Calculated properties

We ran r²SCAN on Co₂₁Cu₆Al₂₅Ge₂ (R3̄m) and found that its formation energy is -0.41 eV per atom. When the (101̄) facet of Pt₃InSn₅ (C2/m) is calculated with r²SCAN, the surface energy is 0.68 J/m². We ran r²SCAN on GaTi₁₅O₃₂ (C2) and found that its volume is 10.2 Å³ per atom. When Hg3O(AsO4) (P21/c) is calculated with r²SCAN, the formation energy is -0.80 eV per atom. When W₃Mo₆Se₄S₃₈ (C2) is calculated with HSE06+D3, the formation energy is -0.45 eV per atom. When TiCoAs (Pnma) is calculated with r²SCAN, the shear modulus is 103 GPa and the Young's modulus is 263 GPa. When HoErOs₄ (P6₃mc) is calculated with r2SCAN+rVV10 (remark: 4f moments left out), the magnetic moment is 0.00 μB per atom. We ran r²SCAN on the (101̄2) facet of AgTi₃Se₆ (P3̄1m) and found that its work function is 5.33 eV. When SrIr2 (P63/mmc) is calculated with r²SCAN, the density is 13.79 g/cm³, the energy above competing phases is 56 meV/atom, the cohesive energy is 5.67 eV/atom and the states at Fermi level is 0.74 per eV per atom. When CaSc₈Pt₁₀ (I4/m) is calculated with r²SCAN, the density is 10.86 g/cm³, the energy above competing phases is 53 meV/atom, the cohesive energy is 6.02 eV/atom and the states at Fermi level is 0.53 per eV per atom. When CsLa₅Al₂N₂ (P4/mmm) is calculated with r²SCAN, the volume is 28.1 Å³ per atom. When NaAgAl₂F₈ (P2₁/m) is calculated with r²SCAN, the bulk modulus is 65 GPa.